first intermediate in the aqueous cleavage of the Ga-O bond of [Ga(OH)3-OSi(OH)3]⁻ (a cluster model of a silicate of Ga) by H3PO4, 3 further explicit waters, etchant at 1 mol/L, a path on which the metal first binds the new group; at this point: with the bond whole and a new group other than water on the metal by B3LYP-D4/C-PCM → distance between the central Ga and the leaving O 1.864 angstrom